DFT results

We ran r²SCAN on rhombohedral Sn₄AlPd₂ [R3̄m] and found that its energy of formation is -0.3 eV/atom.
We ran r²SCAN on rhombohedral Al₂Zn₁₅La₂ [R3̄m] and found that its energy of formation is -0.3 eV/atom.
When monoclinic ZnIrNi₂ [Cm] is calculated with r²SCAN, the energy of formation is -0.1 eV/atom.
When monoclinic AlZn₃Sr₂ [Cm] is calculated with r²SCAN, the energy of formation is -0.3 eV/atom.
We ran r²SCAN on monoclinic Ag₂IrMg₈ [C2/m] and found that its energy of formation is -0.2 eV/atom.
When monoclinic NpPbNa₂Cl₈ [P2/m] is calculated with r2SCAN+U, the energy of formation is -1.9 eV/atom.
We ran r2SCAN+rVV10 on KCeGeS4 [P21] and found that its energy of formation is -1.5 eV/atom.
We ran r²SCAN on cubic GaZnRhSc [F4̄3m] and found that its energy of formation is -0.7 eV/atom.
When monoclinic Ba₆Ge₂Br₃Cl [C2/m] is calculated with r2SCAN+rVV10, the energy of formation is -1.6 eV/atom.
When CsSrCo2Br8 [P-1] is calculated with r2SCAN+U+rVV10, the energy of formation is -1.2 eV/atom.
When orthorhombic IrURbO₆ [Imma] is calculated with r²SCAN, the energy of formation is -2.1 eV/atom.
We ran r²SCAN on orthorhombic Pt₃Pd₂Ni₃ [Pmmm] and found that its energy of formation is 0.0 eV/atom.
When tetragonal Rh₂La₂AsPO₂ [P4mm] is calculated with r²SCAN, the energy of formation is -2.2 eV/atom.
When Li2SO4 (β, P21/c) is measured, the formation enthalpy is -343.33 kcal/mol. When orthorhombic Li₂SO₄ [Cmcm] is calculated with r²SCAN, the energy of formation is -2.0 eV/atom.
When Sr6Cu2In [Immm] is calculated with r²SCAN, the energy of formation is -0.1 eV/atom.
We ran r²SCAN on orthorhombic Al₅CuCoLa [Imm2] and found that its energy of formation is -0.5 eV/atom.
When monoclinic RhSc₂Si₃ [Cm] is calculated with r²SCAN, the energy of formation is -0.8 eV/atom.
We ran r²SCAN on orthorhombic TlNa₂ [C222₁] and found that its energy of formation is -0.1 eV/atom.
When tetragonal InLa₄Te₃ [I4/mmm] is calculated with r2SCAN+rVV10, the energy of formation is -1.6 eV/atom.
When tetragonal Ag₃NaCl₄ [I4̄2m] is calculated with r2SCAN+rVV10, the energy of formation is -1.0 eV/atom.
We ran r2SCAN+U+rVV10 on monoclinic MnK₂CsCl₈ [P2/m] and found that its energy of formation is -1.6 eV/atom.
When monoclinic Li₃NaCs₂Sb₂ [Pm] is calculated with r2SCAN+rVV10, the energy of formation is -0.6 eV/atom.
When trigonal MoBiYO₆ [P3̄1c] is calculated with r²SCAN, the energy of formation is -2.3 eV/atom.
We ran r²SCAN on triclinic IrSi₄P₄ [P1] and found that its energy of formation is -0.4 eV/atom.
When Tl2PbCuF6 [P-1] is calculated with r²SCAN, the energy of formation is -2.1 eV/atom.
When orthorhombic ZnCu₂Zr₃ [Cmmm] is calculated with r²SCAN, the energy of formation is -0.2 eV/atom.
We ran r²SCAN on monoclinic In₅Pt [P2₁/m] and found that its energy of formation is -0.3 eV/atom.
We ran r2SCAN+rVV10 on rhombohedral NbBa₃NaS₆ [R3̄c] and found that its energy of formation is -2.0 eV/atom.
We ran r²SCAN on orthorhombic Pb₃Pt₂RhEuLa₂ [Amm2] and found that its energy of formation is -0.9 eV/atom.
When monoclinic V₂MgSe₄ [C2/m] is calculated with r²SCAN, the energy of formation is -1.1 eV/atom.
When Mn3Cr3Sb2O16 [Cm] is calculated with r2SCAN+U, the energy of formation is -1.9 eV/atom.
When cubic Zn₂RhNb [F4̄3m] is calculated with r²SCAN, the energy of formation is -0.3 eV/atom.